Formula, Case, Method, Remark, Principal ²⁹Si hyperfine value (smallest in size) [MHz], Principal ²⁹Si hyperfine value (middle in size) [MHz], Principal ²⁹Si hyperfine value (largest in size) [MHz]
diamond cubic Si, "N_i center, charge 0, spin 1/2, about Cs symmetry, nucleus: Si with 1 N at 1.73 Å and 3 Si at 2.29 to 2.65 Å, with the most spin", HSE, the isotropic part lacks core polarization, -122, -122, -269